First-principles data

crystal; symmetry; theory; electronic permittivity; lowest optical vibration at Γ [cm⁻¹]; highest vibration at Γ, with the longitudinal shift [cm⁻¹]
GeO; No. 19; r²SCANh; 5.99; 39; 680